DFT results

HfSiO4 (space group I41/amd), C substituting for O, 1 in 24; GW (G0W0@r²SCAN) (remark: doubtful); calculated largest energy gap near the Fermi level 3.352 eV [measured: undoped HfSiO4 (amorphous): band gap = 6.0 eV]
cubic Y<sub>2</sub>O<sub>3</sub>, substitutional tantalum impurity at the yttrium site (site 1 of 2), 1 of 16 replaced; r²SCAN; energy of substitution 5.23 eV
tetragonal Pb<sub>4</sub>CdS<sub>5</sub>(110) (space group I4), 6.5 Å thick film; r²SCAN; CBM depth below vacuum 2.77 eV
hexagonal W<sub>6</sub>P<sub>5</sub>N (space group P-62m); mBEEF; density of states within about 0.4 eV of the Fermi energy 0.439 states/eV per atom; enthalpy of mixing ΔH<sub>mix</sub> from the P-6m2 end members WN and WP 116.9 meV atom⁻¹
UPd2Ge2 (space group I4/mmm), (100) surface, 6.1 Å film; MACE-MPA-0 (machine-learned potential) (remark: not the ground state); specific surface energy 1.21 J/m²
orthorhombic Rb<sub>2</sub>Au<sub>2</sub>SeTe(010) (space group Amm2), 3.5 Å thick film; LDA (remark: doubtful: it includes the strain energy of another functional's geometry); specific surface energy 0.28 J/m²
B2 VRu (space group Pm-3m), Mg substituting for V, 1 in 16; GGA-PBEsol (remark: doubtful); density of states within about 0.4 eV of the Fermi energy 1.365 states/eV per atom
monoclinic Ge<sub>9</sub>Si (space group Cm), substitutional indium impurity at the germanium site (site 4 of 9), 1 of 45 replaced; HSE; calculated largest energy gap near the Fermi level 0.708 eV; calculated energy separation between the highest filled and lowest empty states 0.000 eV
monoclinic Ta<sub>4</sub>Pt<sub>4</sub>SiGe<sub>3</sub> (space group Pm); r²SCAN; mean Si–neighbor distance (9 nearest neighbors) 2.603 Å; mean Ge–neighbor distance (9 nearest neighbors) 2.652 Å
CoO2 (space group R-3m); r²SCAN; density of states within about 0.2 eV of the Fermi energy 0.650 states/eV per atom; mean Fermi speed 1.771 10⁵ m/s; degree of spin polarisation around E<sub>F</sub> -98.36 %; maximum local spin moment 0.697 μ_B
NbW<sub>2</sub>Mo<sub>2</sub>S<sub>10</sub>, 2D form; GGA-PBEsol; work function φ 5.85 eV
RaAg2SnS4 (space group I222), (010) surface, 10.8 Å film; HSE; CBM depth below vacuum 3.79 eV